First-principles data

1. trigonal cesium lithium technetium bromide (CsLiTcBr6) (P312): r²SCAN+rVV10 electron mass (in the ab plane) 6.1 m_e
2. trigonal LaPdSbH (P3m1): DFT (r2SCAN) reflectance (450 nm) 38 %, reflectance (550 nm) 35 %, reflectance (633 nm) 29 %, reflectance (650 nm) 28 %
3. Ba2PdIr3O12 (R-3m): DFT (r2SCAN) states at the Fermi level per eV per atom of its element (Ba 5d) 0.056, states at the Fermi level per eV per atom of its element (Pd 4d) 0.11, states at the Fermi level per eV per atom of its element (Ir 5d) 0.75, states at the Fermi level per eV per atom of its element (O 2p) 0.22
4. V6MnGa (Pm-3): DFT (r2SCAN) formation energy -0.2 eV per atom